## hexacoordinate site on the (011̄2) face of GaF₃, reaction Ga(HCOO)* + 2 F* → Ga vacancy + GaF2(HCOO)(g) at a top Ga atom (originally bonded to 6 F), 2.01 nm² cell
r2SCAN+rVV10 results
remark: not checked against measurements; a state may be metastable
desorption energy of the etch product: 5.34 eV

## *Al(CH₃)₂Cl + *NiCl₂ → *Al(CH₃)₂Cl₂ + *NiCl on the mixed Al/Ni-terminated NiAl(110) surface
rev-vdW-DF2 results
remark: further bonds break past the saddle
Ni-Cl distance in the transition state (breaking bond): 3.37 Å
Al-Cl distance in the transition state (forming bond): 2.72 Å
magnitude of the transition state's imaginary frequency (rigid slab): 68 cm-1
net Bader charge on the adsorbate in the transition state: -1.98 e
zero-point correction to the forward barrier: 0.00 eV

## HfSi2 (Cmcm), free-standing 1.3 nm diameter [001] nanowire, 30 atoms per repeat, as Hf10Si20
DFT-r2SCAN results
remark: this method missed its lab check on elements' work functions
work function: 3.78 eV

## the reaction Ta(NH2)I3* + H* → Ta(NH2)I2* + HI* on N-terminated ε-TaN(10-11)
harmonic transition-state theory on RPBE//rev-vdW-DF2 results
remark: the path's real top is probably higher; only an estimate, as no saddle converged
log10 of the forward rate constant in s⁻¹ (200 °C, per site at unit coverages): -7.3
log10 of the forward rate constant in s⁻¹ (300 °C, per site at unit coverages): -3.8
log10 of the forward rate constant in s⁻¹ (400 °C, per site at unit coverages): -1.3
log10 of the backward rate constant in s⁻¹ (300 °C, per site at unit coverages): 9.8

## wurtzite Zn0.67Mg0.33O with Sc on 8.33% of the cation sites and compensating vacancies on 4.17% of the cation sites, stress-free, one quasi-random Zn26Mg16Sc4O48 cell, single domain
DFT (LDA) results
remark: not checked against measurements
elastic constant C11: 193 GPa
elastic constant C12: 120 GPa
elastic constant C13: 108 GPa
elastic constant C33: 108 GPa
elastic constant C44: 40 GPa

## gaseous CrF4, name: chromium tetrafluoride
G0W0@ωB97X-D3(BJ)//ωB97X-D3(BJ) results
remark: not checked against measurements
binding energy of occupied level 1 (counted from the highest, with levels of like energy grouped): 12.8 eV
binding energy of occupied level 2 (counted from the highest, with levels of like energy grouped): 15.5 eV
binding energy of occupied level 3 (counted from the highest, with levels of like energy grouped): 15.8 eV
binding energy of occupied level 4 (counted from the highest, with levels of like energy grouped): 16.5 eV
binding energy of occupied level 5 (counted from the highest, with levels of like energy grouped): 17.1 eV
binding energy of occupied level 6 (counted from the highest, with levels of like energy grouped): 17.6 eV

## Ti(CH3)Cl3 adsorbed on Si-terminated C54-TiSi2(111) precovered with 17.6 H per nm², 1.36 nm² cell
r2SCAN+rVV10//rev-vdW-DF2 results
remark: the same calculation in rev-vdW-DF2 missed its lab check on clean surfaces; the surface itself rearranges; the layer rearranges into a higher form than its reference, and a lower one may exist; it may split as it lands; an adsorbed state may be short-lived; the layer has a lower arrangement that the search missed; the search may have missed a lower arrangement of the layer; may include a further rebuilding of the surface
change in adsorption energy from the clean surface (positive if weaker): 0.27 eV

## Ta (No. 229), Mo substituting for Ta at a ⟨100⟩ edge dislocation, Burgers vector ⟨100⟩, line along ⟨011⟩, glide plane (011), one defect per 9.3 Å of line
DFT-PBEsol results
distance from Mo to its nearest atom (at the core): 2.60 Å
Löwdin charge of Mo (at the core): 0.02 e
distance of its best site from the core's centre: 1.2 Å
excess Voronoi volume of its best site in the clean core: -9.6 %